Within r2SCAN+rVV10, rhombohedral Cl1 O1 U1 in R-3m is found to have a bulk interlayer spacing of 9.64 Å and a nearest atom-pair distance across the interlayer gap of 3.66 Å.
Ca3Pt in Cmcm was studied in r2SCAN+rVV10, where its bulk interlayer spacing equals 6.35 Å and its nearest atom-pair distance across the interlayer gap equals 3.96 Å.
monoclinic Ag1 Br4 Pd1 in C2/c was studied in r2SCAN+rVV10, where its bulk interlayer spacing equals 5.79 Å and its nearest atom-pair distance across the interlayer gap equals 3.55 Å.
Within r2SCAN+rVV10, AuNb2S6 in C2/m is found to have a bulk interlayer spacing of 5.88 Å and a nearest atom-pair distance across the interlayer gap of 3.42 Å.
triclinic F12 Mn1 Mo2 in P-1 was studied in r2SCAN+U+rVV10, where its bulk interlayer spacing equals 8.22 Å and its nearest atom-pair distance across the interlayer gap equals 2.65 Å.
Within r2SCAN+rVV10, TaTe3 in Cmcm is found to have a bulk interlayer spacing of 6.77 Å and a nearest atom-pair distance across the interlayer gap of 3.96 Å.
monoclinic C6H4Ag2N4 in P21/c was studied in r2SCAN+rVV10, where its bulk interlayer spacing equals 3.10 Å and its nearest atom-pair distance across the interlayer gap equals 2.56 Å.
NiIrTe4 in P2/m was studied in r2SCAN+rVV10, where its bulk interlayer spacing equals 5.34 Å and its nearest atom-pair distance across the interlayer gap equals 3.35 Å.
Within r2SCAN+rVV10, orthorhombic Ca2 Ni1 Sr1 in Cmcm is found to have a bulk interlayer spacing of 6.59 Å and a nearest atom-pair distance across the interlayer gap of 4.07 Å.
triclinic Br8 Cu2 Sn1 Tl1 in P-1 was studied in r2SCAN+rVV10, where its bulk interlayer spacing equals 4.81 Å and its nearest atom-pair distance across the interlayer gap equals 3.47 Å.
Within r2SCAN+rVV10, orthorhombic Ba3 Rh1 Zn1 in Pmmn is found to have a bulk interlayer spacing of 5.65 Å and a nearest atom-pair distance across the interlayer gap of 4.13 Å.
Within r2SCAN+rVV10, trigonal I7 Nb3 Te1 in P3m1 is found to have a bulk interlayer spacing of 6.95 Å and a nearest atom-pair distance across the interlayer gap of 3.79 Å.
monoclinic Ba6 N1 Rh1 in C2/m was studied in r2SCAN+rVV10, where its bulk interlayer spacing equals 6.75 Å and its nearest atom-pair distance across the interlayer gap equals 4.70 Å.
Within r2SCAN+rVV10, monoclinic Ba3 Rh1 in C2/m is found to have a bulk interlayer spacing of 7.29 Å and a nearest atom-pair distance across the interlayer gap of 4.65 Å.
Within r2SCAN+rVV10, monoclinic As1 Ba6 N1 in C2/m is found to have a bulk interlayer spacing of 6.79 Å and a nearest atom-pair distance across the interlayer gap of 4.47 Å.
Within r2SCAN+rVV10, GeSe in Cmcm is found to have a bulk interlayer spacing of 5.65 Å and a nearest atom-pair distance across the interlayer gap of 3.74 Å.
CuSI in C2/m was studied in r2SCAN+rVV10, where its bulk interlayer spacing equals 9.28 Å and its nearest atom-pair distance across the interlayer gap equals 3.94 Å.
monoclinic S3 Ti1 in P21/m was studied in r2SCAN+rVV10, where its bulk interlayer spacing equals 8.74 Å and its nearest atom-pair distance across the interlayer gap equals 3.62 Å.
monoclinic Ba6 Ir1 Pd1 in C2/m was studied in r2SCAN+rVV10, where its bulk interlayer spacing equals 6.77 Å and its nearest atom-pair distance across the interlayer gap equals 4.64 Å.
Within r2SCAN+rVV10, triclinic C10H14Cd2Cl4CuN4O8 in P-1 is found to have a bulk interlayer spacing of 5.44 Å and a nearest atom-pair distance across the interlayer gap of 1.80 Å.
trigonal Cl6 I1 Nb3 Te1 in P3m1 was studied in r2SCAN+rVV10, where its bulk interlayer spacing equals 6.65 Å and its nearest atom-pair distance across the interlayer gap equals 3.59 Å.
Within r2SCAN+rVV10, orthorhombic Ba1 Co1 Ge1 in Cmme is found to have a bulk interlayer spacing of 9.85 Å and a nearest atom-pair distance across the interlayer gap of 5.10 Å.
monoclinic C4H10CuN2O4 in C2/m was studied in r2SCAN+rVV10, where its bulk interlayer spacing equals 3.56 Å and its nearest atom-pair distance across the interlayer gap equals 2.06 Å.
Within r2SCAN+rVV10, rhombohedral S1 Te1 Ti1 in R-3m is found to have a bulk interlayer spacing of 6.39 Å and a nearest atom-pair distance across the interlayer gap of 3.64 Å.
monoclinic S4 Sn1 Ta1 in C2/m was studied in r2SCAN+rVV10, where its bulk interlayer spacing equals 5.77 Å and its nearest atom-pair distance across the interlayer gap equals 3.52 Å.
NaH2PO2 in C2/m was studied in r2SCAN+rVV10, where its bulk interlayer spacing equals 4.69 Å and its nearest atom-pair distance across the interlayer gap equals 2.44 Å.
TaMo4Se10 in P1 was studied in r2SCAN+rVV10, where its bulk interlayer spacing equals 6.40 Å and its nearest atom-pair distance across the interlayer gap equals 3.63 Å.
Within r2SCAN+rVV10, monoclinic C4H4CdCl2N6 in C2/c is found to have a bulk interlayer spacing of 10.23 Å and a nearest atom-pair distance across the interlayer gap of 2.28 Å.
monoclinic C12H12Cu2N8 in P21/c was studied in r2SCAN+rVV10, where its bulk interlayer spacing equals 2.89 Å and its nearest atom-pair distance across the interlayer gap equals 2.36 Å.
monoclinic Ir1 Sr6 Zn1 in C2/m was studied in r2SCAN+rVV10, where its bulk interlayer spacing equals 6.47 Å and its nearest atom-pair distance across the interlayer gap equals 4.41 Å.
monoclinic ordered Hf0.5Ti0.5Te2 in P2/m was studied in r2SCAN+rVV10, where its bulk interlayer spacing equals 6.68 Å and its nearest atom-pair distance across the interlayer gap equals 3.91 Å.
Within r2SCAN+rVV10, triclinic Cd1 F8 Hg2 in P-1 is found to have a bulk interlayer spacing of 4.80 Å and a nearest atom-pair distance across the interlayer gap of 2.63 Å.